{"formula": "Ga₂Al₂AsSb₃", "sg": "No. 160", "xc": "HSE06", "volume [Å^3/atom]": 27.6}